First-principles data

Crystal; Symmetry; Case; Theory; Result
Co3 Ga1 In3; R-3m, No. 166; -; r2SCAN meta-GGA; "DOS near EF (about ±0.4 eV) 0.540 states/eV per atom; spin polarisation near the Fermi level -5.32 %; largest on-site spin moment 0.614 μB"
Rh6 Sn1 W1; P4/mmm, No. 123; Ta-on-W substitution, substituted fraction x = 1/4; HSE06 hybrid DFT; DOS near EF (about ±0.4 eV) 0.410 states/eV per atom
Ni3 Ru1 V4 Zr4; Amm2, No. 38; -; DFT (PBEsol); DOS near EF (about ±0.4 eV) 1.111 states/eV per atom
Hf3ZrN2; C2/m; O substituting for N (next to 4 Hf and 2 Zr), 1 in 12; r2SCAN meta-GGA; DOS near EF (about ±0.4 eV) 0.606 states/eV per atom